Calculated properties

Within r²SCAN+rVV10 with HSE06 band edges, the SiGe(110)/PbClF(001) heterojunction is found to have a band offset VBM(SiGe) − VBM(PbClF) of 3.03 eV and a band offset CBM(SiGe) − CBM(PbClF) of -0.250 eV.

Sr2PdO3(101) covered by ScSe(100) was studied in r²SCAN+rVV10 with HSE06 band edges (remark: this method failed a lab check: a barrier's change between two metals on one substrate), where its n-type barrier height equals 0.319 eV and its p-type barrier height equals 1.71 eV.

Within r²SCAN+rVV10, CrO2(110) on top of TiC(100) is found to have a work of separation W_sep of 3.19 J/m², a d_min (film–substrate) of 1.39 Å and an interfacial contact potential of 1.47 eV.

The (101) facet of stannite Cu2HgSiTe4 was studied in r²SCAN+rVV10, where its E_surf equals 0.5 J/m².

Cr(100) on top of bcc W(100) was studied in r²SCAN+rVV10, where its work of separation W_sep equals 4.21 J/m², its d_min (film–substrate) equals 2.42 Å and its interfacial contact potential equals -0.632 eV.

Zr(10-10) on top of MgCN2(01-12) was studied in r²SCAN+rVV10, where its d_min (film–substrate) equals 2.18 Å and its interface dipole potential equals 0.621 eV.

The (10-10) facet of Ti3V2Ge3 (space group P6_3/mcm) was studied in PBEsol, where its E_surf equals 2.2 J/m².

R-3m Ba3V2O8(01-15) on F-43m CuI(110) was studied in r²SCAN+rVV10, where its work of separation W_sep equals 0.465 J/m², its d_min (film–substrate) equals 1.89 Å and its interface dipole potential equals -0.645 eV.